[r2SCAN] PtCu2Al [P4/mmm, #123]: N(E) within ~0.4 eV of E_F = 0.352 states/eV per atom
[PBEsol] α-titanium [P6_3/mmc, #194], ruthenium at a substitutional site, 1 in 36: N(E) within ~0.4 eV of E_F = 1.335 states/eV per atom